Task: estimate the HSE06 result for Hf3Cu4SiGe [P-6] (remark: doubtful: it includes the strain energy of another functional's geometry).
Answer: ΔH_mix relative to Hf3Cu4Si2 (P-62m) and Hf3Cu4Ge2 (P-62m) -0.945 meV per atom

Q: What does r2SCAN give for Ta2CN(11-20) [P-6m2] (film thickness 7.4 Å)?
A: The density of electronic states g(E) within roughly 0.2 eV on either side of the Fermi level is 0.533 states/eV per atom.

Q: What does r2SCAN give for TiCoSi [P-62m] (remark: doubtful: two programs disagree under PBEsol)?
A: The extinction coefficient at 589 nm is 3.422.

Task: estimate the PET-OMat-S (machine-learned potential) result for Nb6Mn7 [R-3m].
Answer: elastic stiffness constant C44 56.33 GPa, νH 0.362, longitudinal sound velocity vl (polycrystalline) 5.465 km s⁻¹, polycrystalline shear wave velocity 2.541 km s⁻¹ and Debye temperature from elastic constants 351.3 K

Q: What does r2SCAN give for a substitutional Ag atom in fcc iridium (3.7% Ag-doped)?
A: The density of electronic states g(E) within roughly 0.4 eV on either side of the Fermi level is 0.951 states/eV per atom.

Task: estimate the OFR2 result for a neutral Si antisite on the Co site in CoPdSi4 [R-3m] (supercell size: 24 atoms, reference: pure elements) (remark: doubtful: it includes the strain energy of another functional's geometry).
Answer: ΔEf 3.69 eV

Q: What does PBEsol give for a (110) slab of Ta4VMo (t ≈ 9 Å, outermost V atoms replaced with Cr)?
A: The average nearest-neighbour interatomic distance is 2.612 Å, the geometric thickness (center to center of the outermost atoms) is 6.675 Å and the nearest-neighbor distance between a substituted site and the rest of the film is 2.492 Å.

Task: estimate the DD-PBE0 result for a Bi substitutional on Si in Mg4TiSiO8 [C2/m] (1 of 4 replaced) (remark: doubtful).
Answer: calculated largest eigenvalue gap in the neighborhood of the Fermi level 2.168 eV

Task: estimate the HSEsol result for a Cl substitutional on C in Nb8CN4 [P4/mmm] (1 of 4 replaced).
Answer: density of electronic states g(E) within roughly 0.4 eV on either side of the Fermi level 0.471 states/eV per atom

Task: estimate the r2SCAN result for Ge substituting for N (3-fold site) in Si2CN4 [Pc] (1 in 16).
Answer: net magnetic moment of the simulation cell (spin only) 0.999 Bohr magnetons and maximum spin magnetic moment on a single atom 0.370 Bohr magnetons

Q: What does HSE06 give for CaCuSb(11-20) [P6_3/mmc] (film thickness 4.4 Å)?
A: The calculated Eg is 1.62 eV.

Task: estimate the MS-PBEl result for ordered Cd0.5Hg0.5S0.25Se0.75(11-20) [P3m1] (film thickness 10.7 Å).
Answer: ionization potential (IP) 5.54 eV